When Cd3Zn2Se2Te3 (R3m) (+1.5% biaxial strain in the (0001) plane) is calculated with hybrid DFT (HSE06), the computed lowest direct bandgap is 1.238 eV, the strain energy is 3.635 meV/atom and the avg. in-plane stress (+ = tension) is 1.264 GPa.
We ran hybrid DFT (HSE06) on MgAlIn2 (I-4m2) (+1.5% biaxial strain in the (001) plane) and found that its average volume per atom is 23 Å³/atom.
When Li2O (#136) (+1.5% strain along the [100] axis, no transverse cell relaxation) is calculated with vdW-DF-C09, the computed lowest direct bandgap is 3.232 eV.
We ran DFT-PBEsol on TiVW2 (#216) and found that its C44 is 69.23 GPa, its free-carrier plasma energy averaged over all directions is 7.503 eV, its bulk resistivity × MFP, directional mean is 4.697 10⁻¹⁶ Ω m², its Poisson's ratio (Voigt–Reuss–Hill average) is 0.352, its polycrystalline P-wave velocity is 5.072 km s⁻¹ and its polycrystalline shear wave velocity is 2.426 km s⁻¹.